DFT results

Within r²SCAN+rVV10, Ag8Al5F28K2Mn (space group P4/m, No. 83) is found to have an atomic volume of 13 Å³/atom.
Within r²SCAN+rVV10, AgMoS4Ta (space group P2/m, No. 10) is found to have an atomic volume of 18 Å³/atom.
Within HSE06+D3, BS3W (space group R3m, No. 160) is found to have an atomic volume of 15 Å³/atom.
Within r²SCAN, Ir3RuTe8 (space group P-3m1, No. 164) is found to have an atomic volume of 25 Å³/atom.